An In atom (with a share of the trapped electrons; neighbours O at 2.11, 2.19, 2.21 and 2.26 Å; nearest metal In at 2.83 Å; 3.32 Å from the defect) at interstitial H (charge -1; as a hydroxyl; nearest metals Ga at 2.4 Å, Zn at 2.6 Å, Zn at 2.8 Å, In at 2.9 Å and Ga at 3.0 Å) in amorphous In-Ga-Zn-O (In:Ga:Zn = 4:2:3) was studied in LAK on r²SCAN geometries (remark: such values missed their lab check, which had only other elements; a learned potential made the glass; metals trap two of the electrons, and in HSE06 such forms are almost never as stable as charge +1), where its quadrupole coupling C_Q of ¹¹⁵In equals -333 MHz and its field-gradient asymmetry η equals 0.56.

The reaction O-H* + SiMe3(NMe2) + NH3 → O-SiMe3* + HNMe2 + NH3 (first ligand exchange) on α-cristobalite SiO$_{2}$(101) with single silanols (one OH per surface Si) at 4.9 per nm² (1.63 nm² cell) was studied in HSE06-D3(BJ)//r²SCAN+rVV10 (remark: not checked against measurements), where its co-adsorption energy of both molecules before reaction (negative if bound) equals -1.66 eV, its reaction energy (from the separated reactants to the separated products) equals -1.00 eV, its reaction energy (from the separated reactants to the separated products, at the best site found) equals -1.10 eV, its reaction energy (from the separated reactants to the adsorbed products, before desorption) equals -2.30 eV and its desorption energy of both gaseous products equals 1.30 eV.